an M-phase (P21/c) ZrO$_{2}$ ($\bar{1}$11) film with 6 layers of metal ions and vacuum on both sides (bare, defects per 44 Å²: 2 Nd on Zr and 1 V_O, dopant position: cation layer 1 (surface)) was studied in r2SCAN on r2SCAN+rVV10 geometries (remark: not checked against measurements), where its energy of solution of Nd from hexagonal Nd$_{2}$O$_{3}$, releasing monoclinic ZrO$_{2}$ equals -0.423 eV per Nd and its Δ(E$_{vac}$,near − E$_{vac}$,far) on doping (faces near to and far from the dopants) equals -1.29 eV.